First-principles data

DFT-HSE06 predicts that a Ge vacancy near the interface of SiO2 on Ge(001) (4.9 Å into the Ge from interface 1, at a site bonded to 4 Ge) (remark: one site in one model; not converged with the cell's size; this method missed its lab check) has a charge transition level above the Ge VBM for 0 → -1, at the fixed geometry of the initial charge state of 0.19 eV, a lattice relaxation energy following the vertical 0 → -1 transition of 0.14 eV, a charge transition level above the Ge VBM for -1 → 0, at the fixed geometry of the initial charge state of -0.03 eV, a lattice relaxation energy following the vertical -1 → 0 transition of 0.08 eV and a ΔQ (0/-1) of 3.0 amu^½ Å.
DFT-HSE06 predicts that a Si vacancy near the interface of pseudomorphic Ge on Si(001) (7.5 Å into the Si from interface 1, at a site bonded to 4 Si) (remark: one site in one model; one charge is only metastable; this method missed its lab check; includes rebonding) has a charge transition level above the Ge VBM for -1 → -2, at the fixed geometry of the initial charge state of 0.27 eV, a lattice relaxation energy following the vertical -1 → -2 transition of 0.37 eV, a charge transition level above the Ge VBM for -2 → -1, at the fixed geometry of the initial charge state of -0.28 eV, a lattice relaxation energy following the vertical -2 → -1 transition of 0.18 eV and a ΔQ (-1/-2) of 6.1 amu^½ Å.